crystal; space group; system; method; remark; result
the hcp Ru(0001) / about 10 Å of melt-quenched W5Si3 / hcp Ru(0001) junction; -; mean of 3 small samples, listed from the bottom up, close-packed rows parallel; r2SCAN meta-GGA; "this method missed its lab check; a learned potential made the glass"; "rigid work of separation at the weakest rigid cut 4.85 J/m^2; work of separation after relaxation at the weakest rigid cleavage plane 3.94 J/m^2"
gaseous Bi(NMe2); -; name: (dimethylamido)bismuth; ωB97M-V//ωB97X-D3(BJ); -; "Bi 6p character of the excess-electron orbital in the relaxed anion 97 %; root-mean-square (RMS) radius of the orbital occupied by the extra electron in the geometry-optimized anion 2.1 Å"
phosphosilicate glass (PSG) with P:Si = 1:8 (Si32P4O74 model); -; reaction Si-O + H2O → Si-OH + H-O of one molecule with one Si-O bond, one scissile bond of 1.63 Å selected for a low-lying transition state, with 4 O around the target Si and 2 Si around the leaving O, whose other bond is at 126° to it; r2SCAN+rVV10; "barely checked against measurements; the glass is a bond-switching model; probably about 0.2 eV too low, to judge by coupled cluster on molecules"; "transition-state energy relative to the gas-phase molecule and pristine glass 0.30 eV; activation energy relative to the molecule's lowest-energy state next to the bond 0.71 eV"
Al2Ti; Cmmm; Ti on Al's site paired with one Al vacancy, with the a axis shorter than b; RPBE + transition-state theory with r2SCAN vibrations; "the same calculation in r2SCAN missed its lab check on diffusion in compounds; uses lower magnetic states in which it wasn't relaxed"; log10 of the defect diffusion coefficient along the a axis in cm²/s at 300 °C -12.7
corundum (Al2O3); -; substitutional Cl on the O site (Cl(O)), most stable geometry for each charge state; HSE06 hybrid DFT; not checked against measurements; "change in defect formation energy at -1.5% volumetric strain under hydrostatic deformation, charge state +1, Fermi level at the VBM 280 meV; change in defect formation energy at +1.5% volumetric strain under hydrostatic deformation, charge state +1, Fermi level at the VBM -273 meV; change in defect formation energy at -2% biaxial strain in the (001) plane for charge state +1, with the Fermi level at the VBM 625 meV; change in defect formation energy at +2% biaxial strain in the (001) plane for charge state +1, with the Fermi level at the VBM -391 meV; change in defect formation energy at -1% strain under uniaxial stress along [100] for charge state +1, most favorable orientation, Fermi level at the VBM 102 meV; change in defect formation energy at +1% strain under uniaxial stress along [100] for charge state +1, most favorable orientation, Fermi level at the VBM -86 meV"
Cu; Fm-3m; free-standing 1.86 nm thick (111) film, 9 atomic layers, with 9 O atoms/nm² adsorbed in an ordered layer on the top face, 300 K, current along [1-21]; r2SCAN meta-GGA; "not checked against measurements; magnetic here, unlike the bulk, perhaps spuriously; functionals differ widely on its moments"; "ballistic conductance per unit width G/W 21.6 G₀/nm; specific ballistic conductance Gb/A 0.902 ×10¹⁵ S/m²; area-normalized ballistic conductance relative to bulk 0.799; σ/σ_bulk (same constant τ) 0.609; majority-spin fraction of the ballistic conductance 52 %; fraction of the adsorbate-free film's ballistic conductance along the same lattice direction 0.819"
clean a-HfO2 slab; -; "surface Hf atom (bonded to 5 O; 1.9 Å below the surface's top heavy atom; one of 3 alike)"; r2SCAN ΔSCF on r2SCAN+rVV10 geometries; "its lab check passed, but had no case like this; one small patch, and a learned potential made the glass; its calibration, in a metal, may not carry over; less sure for a transition metal in a compound"; Hf 4f7/2 photoelectron peak position on a vacuum-referenced binding-energy scale calibrated with one experimental line 21.94 eV
AlClF2/CoAl(110) with mixed Al/Co termination; -; -; optB88-vdW//rev-vdW-DF2; the same calculation in rev-vdW-DF2 missed its lab check on binding energies; "ΔG of adsorption at 200 °C and a pressure of 10 Pa, harmonic adsorbate model -0.71 eV; ΔG of adsorption at 300 °C and a pressure of 10 Pa, harmonic adsorbate model -0.45 eV; ΔG of adsorption at 400 °C and a pressure of 10 Pa, harmonic adsorbate model -0.19 eV"